Within r²SCAN, oxygen-doped P6₃mc InN with 1.39% substitution on the nitrogen sublattice (4.5×10²⁰ dopant atoms/cm³) (periodic dopants in charge state q = 0, undoped lattice parameters from r2SCAN) (remark: the same calculation in HSE06 missed its lab check) is found to have a relative SOC correction to m_opt for the undoped host with rigid bands at the same electron concentration n of 0.0 %.